We ran DFT (PBEsol) on TiMnO3 (R3c) (at 5 GPa) and found that its net spin moment is 0.00 μ_B/atom.
We ran hybrid DFT (HSE06) on Co3As (Pm-3n) and found that its net spin moment is 1.47 μ_B/atom.
When ScFeSb (P6_3mc) (ferromagnetic (0001) planes stacked antiferromagnetically) is calculated with DFT (r2SCAN), the net spin moment is 0.00 μ_B/atom.
We ran DFT (r2SCAN) on MnFe (P6mm) and found that its net spin moment is 3.23 μ_B/atom.
When Co3RuAg6Cu6 (Pm) ([100] axis strained uniaxially by +1%) is calculated with DFT (PBEsol), the net spin moment is 0.33 μ_B/atom.
When La3V2O7 (I4/mmm) is calculated with hybrid DFT (HSE06) (remark: not the ground state), the net spin moment is 0.40 μ_B/atom.
When Ba2UMnO6 (Fm-3m) is calculated with DFT (r2SCAN), the net spin moment is 0.50 μ_B/atom.
We ran MN15-L on Mo2InGaO8 (Imm2) and found that its net spin moment is 0.17 μ_B/atom.
We ran DFT (r2SCAN) on nickel orthosilicate (Ni2SiO4) (Fd-3m) ([111] axis strained uniaxially by -1%) and found that its net spin moment is 0.57 μ_B/atom.
When VSnSe3Te (C2/m) (using the VPtSe3Te cell parameters) is calculated with SOGGA, the net spin moment is 0.14 μ_B/atom.
When CrSn2O6 (P4_2/mnm) is calculated with v2-sregTM, the net spin moment is 0.22 μ_B/atom.
We ran DFT (PBEsol) on Co4Ag3 (I4/mmm) (on the lattice of Ir4Ag3) and found that its net spin moment is 0.97 μ_B/atom.
When W2VSe4Te2 (P3m1) is calculated with vdW-DF-C09, the net spin moment is 0.10 μ_B/atom.
When FeCoPt5 (R3m) (+0.5% uniaxial strain along [0001]) is calculated with optPBE-vdW, the net spin moment is 0.87 μ_B/atom.
When Sm2BiO2 (I4/mmm) (using the La2BiO2 cell parameters) is calculated with DFT (PBEsol), the net spin moment is 2.06 μ_B/atom.
When CrAu6In (P4/mmm) (ferromagnetic (100) planes stacked antiferromagnetically) is calculated with r²SCAN-L, the net spin moment is 0.00 μ_B/atom.
When MnAu2Sn (Fm-3m) ([111] axis strained uniaxially by -1.5%) is calculated with MS2, the net spin moment is 1.07 μ_B/atom.
When DyPo (R-3m) (+2.4% biaxial strain in the (11-20) plane) is calculated with DFT (PBEsol), the net spin moment is 0.00 μ_B/atom.
We ran DFT (LDA) on Sr2VO3 (C2/m) and found that its net spin moment is 0.00 μ_B/atom.
We ran DFT (PBEsol) on CdMn3Se2Te2 (R3m) (at p = 1 GPa) (remark: not the ground state) and found that its net spin moment is 1.82 μ_B/atom.
When cubic Laves phase PuRh2 is calculated with DFT (PBEsol), the net spin moment is 1.57 μ_B/atom.
We ran DFT (PBEsol) on CuV4AlTe8 (P-42m) and found that its net spin moment is 0.57 μ_B/atom.
We ran hybrid DFT (HSE06) on ZrMnZn3Hg (R3m) (+2.4% uniaxial strain along [0001], other dimensions held) and found that its net spin moment is 0.41 μ_B/atom.
We ran TM on MnHfF6 (R-3) and found that its net spin moment is 0.62 μ_B/atom.